Computed values

Ni(tmeda)Cl2 adsorbed on Al/Ni-terminated NiAl(110), tmeda: tetramethylethylenediamine by optB88-vdW//rev-vdW-DF2 (remark: the same calculation in rev-vdW-DF2 missed its lab check on binding energies) => harmonic free energy of adsorption at 10 Pa (200 °C) -0.49 eV, harmonic free energy of adsorption at 10 Pa (300 °C) -0.24 eV, harmonic free energy of adsorption at 10 Pa (400 °C) 0.02 eV
EtCpH adsorbed on Si-terminated NiSi2(111), EtCpH: 1-ethylcyclopentadiene by optB88-vdW//rev-vdW-DF2 (remark: the same calculation in rev-vdW-DF2 missed its lab check on binding energies) => harmonic free energy of adsorption at 10 Pa (200 °C) -0.04 eV, harmonic free energy of adsorption at 10 Pa (300 °C) 0.25 eV, harmonic free energy of adsorption at 10 Pa (400 °C) 0.55 eV
NO(ads) on W(110) by rev-vdW-DF2 (remark: this method missed its lab check on binding energies; some starts fell apart, so it may be short-lived) => harmonic free energy of adsorption at 10 Pa (200 °C) -2.53 eV, harmonic free energy of adsorption at 10 Pa (300 °C) -2.27 eV, harmonic free energy of adsorption at 10 Pa (400 °C) -2.02 eV
AlCl3 adsorbed on Al-terminated γ-TiAl(110) by r²SCAN+rVV10//rev-vdW-DF2 (remark: the same calculation in rev-vdW-DF2 missed its lab check on binding energies; the slab's lower magnetic state isn't used) => harmonic free energy of adsorption at 10 Pa (200 °C) -0.87 eV, harmonic free energy of adsorption at 10 Pa (300 °C) -0.62 eV, harmonic free energy of adsorption at 10 Pa (400 °C) -0.37 eV
IrF5 adsorbed on Ir(111) by optB88-vdW//rev-vdW-DF2 (remark: the same calculation in rev-vdW-DF2 missed its lab check on binding energies) => harmonic free energy of adsorption at 10 Pa (200 °C) -2.27 eV, harmonic free energy of adsorption at 10 Pa (300 °C) -1.98 eV, harmonic free energy of adsorption at 10 Pa (400 °C) -1.69 eV
ZnCl2 adsorbed on Ru(0001) by r²SCAN+rVV10//rev-vdW-DF2 (remark: the same calculation in rev-vdW-DF2 missed its lab check on binding energies; some starts fell apart, so it may be short-lived) => harmonic free energy of adsorption at 10 Pa (200 °C) -1.14 eV, harmonic free energy of adsorption at 10 Pa (300 °C) -0.92 eV, harmonic free energy of adsorption at 10 Pa (400 °C) -0.70 eV
CH3Cl adsorbed on Al-terminated Al3Ta(110) by r²SCAN+rVV10//rev-vdW-DF2 (remark: the same calculation in rev-vdW-DF2 missed its lab check on binding energies) => harmonic free energy of adsorption at 10 Pa (200 °C) 0.67 eV, harmonic free energy of adsorption at 10 Pa (300 °C) 0.87 eV, harmonic free energy of adsorption at 10 Pa (400 °C) 1.07 eV
NO(ads) on Mo(321) by r²SCAN+rVV10//rev-vdW-DF2 (remark: the same calculation in rev-vdW-DF2 missed its lab check on binding energies; some starts fell apart, so it may be short-lived) => harmonic free energy of adsorption at 10 Pa (200 °C) -2.51 eV, harmonic free energy of adsorption at 10 Pa (300 °C) -2.26 eV, harmonic free energy of adsorption at 10 Pa (400 °C) -2.00 eV
CH3NC(CH3)NCH2* on Al-terminated θ-CuAl2(001) by optB88-vdW//rev-vdW-DF2 (remark: the same calculation in rev-vdW-DF2 missed its lab check on binding energies) => harmonic free energy of adsorption at 10 Pa (200 °C) -2.05 eV, harmonic free energy of adsorption at 10 Pa (300 °C) -1.75 eV, harmonic free energy of adsorption at 10 Pa (400 °C) -1.45 eV
CO2(ads) on Rh(111) by optB88-vdW//rev-vdW-DF2 (remark: the same calculation in rev-vdW-DF2 missed its lab check on binding energies) => harmonic free energy of adsorption at 10 Pa (200 °C) 0.71 eV, harmonic free energy of adsorption at 10 Pa (300 °C) 0.90 eV, harmonic free energy of adsorption at 10 Pa (400 °C) 1.08 eV
SiH3OH* on mixed Ru/Si-terminated RuSi(110) (CsCl structure) by r²SCAN+rVV10//rev-vdW-DF2 (remark: the same calculation in rev-vdW-DF2 missed its lab check on binding energies) => harmonic free energy of adsorption at 10 Pa (200 °C) -0.74 eV, harmonic free energy of adsorption at 10 Pa (300 °C) -0.48 eV, harmonic free energy of adsorption at 10 Pa (400 °C) -0.22 eV
SiH4(ads) on Co(0001) by rev-vdW-DF2 (remark: this method missed its lab check on binding energies; some starts fell apart, so it may be short-lived) => harmonic free energy of adsorption at 10 Pa (200 °C) -0.92 eV, harmonic free energy of adsorption at 10 Pa (300 °C) -0.71 eV, harmonic free energy of adsorption at 10 Pa (400 °C) -0.50 eV
surface-bound Al(N(CH3)2)F2 on IrAl (110), Al/Ir-terminated by RPBE//rev-vdW-DF2 (remark: the same calculation in rev-vdW-DF2 missed its lab check on binding energies) => harmonic free energy of adsorption at 10 Pa (200 °C) -0.02 eV, harmonic free energy of adsorption at 10 Pa (300 °C) 0.28 eV, harmonic free energy of adsorption at 10 Pa (400 °C) 0.56 eV
adsorbed cyclo[CH(SiH3)CHCHCHCH] species on (011)-oriented, silicon-terminated RhSi (isostructural with MnP, axes chosen so that b < a < c) by rev-vdW-DF2 (remark: this method missed its lab check on binding energies; a pose with a barely broken bond is lower; some starts fell apart, so it may be short-lived) => harmonic free energy of adsorption at 10 Pa (200 °C) -0.35 eV, harmonic free energy of adsorption at 10 Pa (300 °C) -0.03 eV, harmonic free energy of adsorption at 10 Pa (400 °C) 0.28 eV
adsorbed MoO2Cl2 on the Mo–Si-terminated t-MoSi2(110) surface (t = tetragonal) by r²SCAN+rVV10//rev-vdW-DF2 (remark: the same calculation in rev-vdW-DF2 missed its lab check on binding energies) => harmonic free energy of adsorption at 10 Pa (200 °C) -2.47 eV, harmonic free energy of adsorption at 10 Pa (300 °C) -2.18 eV, harmonic free energy of adsorption at 10 Pa (400 °C) -1.88 eV
AlHCl2(ads) on Cu(111) by r²SCAN+rVV10//rev-vdW-DF2 (remark: the same calculation in rev-vdW-DF2 missed its lab check on binding energies) => harmonic free energy of adsorption at 10 Pa (200 °C) -0.64 eV, harmonic free energy of adsorption at 10 Pa (300 °C) -0.40 eV, harmonic free energy of adsorption at 10 Pa (400 °C) -0.16 eV
SiF3N(CH3)2 adsorbed on CoSi(100) exposing both Co and Si atoms by optB88-vdW//rev-vdW-DF2 (remark: the same calculation in rev-vdW-DF2 missed its lab check on binding energies) => harmonic free energy of adsorption at 10 Pa (200 °C) 0.44 eV, harmonic free energy of adsorption at 10 Pa (300 °C) 0.72 eV, harmonic free energy of adsorption at 10 Pa (400 °C) 1.00 eV
CH3NH2 adsorbed on Si/Ti-terminated C54-TiSi2(131) (axes a < b < c) by optB88-vdW//rev-vdW-DF2 (remark: the same calculation in rev-vdW-DF2 missed its lab check on binding energies) => harmonic free energy of adsorption at 10 Pa (200 °C) -0.44 eV, harmonic free energy of adsorption at 10 Pa (300 °C) -0.20 eV, harmonic free energy of adsorption at 10 Pa (400 °C) 0.03 eV
CpH adsorbed on Al-terminated Al3Ti(110) by r²SCAN+rVV10//rev-vdW-DF2 (remark: the same calculation in rev-vdW-DF2 missed its lab check on binding energies) => harmonic free energy of adsorption at 10 Pa (200 °C) 0.44 eV, harmonic free energy of adsorption at 10 Pa (300 °C) 0.71 eV, harmonic free energy of adsorption at 10 Pa (400 °C) 0.96 eV
CH3CH2CH3 adsorbed on the (10-12) facet of NbSi2 with Si as the terminating layer by optB88-vdW//rev-vdW-DF2 (remark: the same calculation in rev-vdW-DF2 missed its lab check on binding energies) => harmonic free energy of adsorption at 10 Pa (200 °C) 0.68 eV, harmonic free energy of adsorption at 10 Pa (300 °C) 0.89 eV, harmonic free energy of adsorption at 10 Pa (400 °C) 1.10 eV
HN(CH3)2 adsorbed on Ti5Si3(0001) exposing both Si and Ti atoms by RPBE//rev-vdW-DF2 (remark: the same calculation in rev-vdW-DF2 missed its lab check on binding energies; the program warned about an electronic state) => harmonic free energy of adsorption at 10 Pa (200 °C) 0.62 eV, harmonic free energy of adsorption at 10 Pa (300 °C) 0.88 eV, harmonic free energy of adsorption at 10 Pa (400 °C) 1.13 eV
CH3CHCH2 adsorbed on Si-terminated Mo3Si(110) by optB88-vdW//rev-vdW-DF2 (remark: the same calculation in rev-vdW-DF2 missed its lab check on binding energies) => harmonic free energy of adsorption at 10 Pa (200 °C) 0.59 eV, harmonic free energy of adsorption at 10 Pa (300 °C) 0.86 eV, harmonic free energy of adsorption at 10 Pa (400 °C) 1.12 eV
SiCl3F adsorbed on Ni/Si-terminated NiSi(111) by optB88-vdW//rev-vdW-DF2 (remark: the same calculation in rev-vdW-DF2 missed its lab check on binding energies) => harmonic free energy of adsorption at 10 Pa (200 °C) 0.71 eV, harmonic free energy of adsorption at 10 Pa (300 °C) 0.95 eV, harmonic free energy of adsorption at 10 Pa (400 °C) 1.18 eV
Al(C2H5)Cl2 adsorbed on the (100) facet of RuAl with Al as the terminating layer by r²SCAN+rVV10//rev-vdW-DF2 (remark: the same calculation in rev-vdW-DF2 missed its lab check on binding energies) => harmonic free energy of adsorption at 10 Pa (200 °C) -0.98 eV, harmonic free energy of adsorption at 10 Pa (300 °C) -0.70 eV, harmonic free energy of adsorption at 10 Pa (400 °C) -0.42 eV
surface-bound Al(CH3CH(CH2)CH3)F2 on RhAl (110), Al/Rh-terminated by RPBE//rev-vdW-DF2 (remark: the same calculation in rev-vdW-DF2 missed its lab check on binding energies) => harmonic free energy of adsorption at 10 Pa (200 °C) 0.42 eV, harmonic free energy of adsorption at 10 Pa (300 °C) 0.71 eV, harmonic free energy of adsorption at 10 Pa (400 °C) 1.00 eV